Task: estimate the PBEsol on rescaled r2SCAN geometries result for the Rh-O pair (Rh on Cu's site and interstitial O) in Cu in Fm3̄m (separated by 2.06 Å, 4 host atoms adjacent to both, 5 Cu around O, 108-site supercell) (remark: not checked against measurements).
Answer: E_b (positive if bound) -0.234 eV